Simulation summary

When BrFKRb (space group Pmmm) is calculated with HSE06@PBE, the calculated bandgap energy is 5.82 eV.
When Cr2N2TaW (space group P4mm) is calculated with DFT-r2SCAN (remark: doubtful), the density of states within about 0.2 eV of the Fermi energy is 0.359 states/eV per atom.